Calculations on Sn4Si4C5Ge3 (Pm) (-2.25% biaxial strain in the (100) plane) with r²SCAN yield an atomic volume of 16.4 A^3/atom.
With LDA, we obtain for ZrSiO4 (zirconium orthosilicate) (F-43m) (-1.5% biaxial strain in the (110) plane, other dimensions held) a lowest zone-center optical phonon frequency (negative if imaginary) of -109.7 cm-1.
Calculations on CrGaF5 (Immm) (+4.5% biaxial strain in the (010) plane) with SevenNet-0 (machine-learned potential) yield a strain-induced change in total energy of 37.35 meV atom⁻¹ and a mean in-plane stress σ∥ (positive = tensile) of 9.143 GPa.
With GGA-PBE, we obtain for ordered Zr0.375Ti0.625Si (Pmm2) (at 2 GPa) a mean density of states in a window of roughly ±0.4 eV centred on EF of 0.583 states/eV per atom.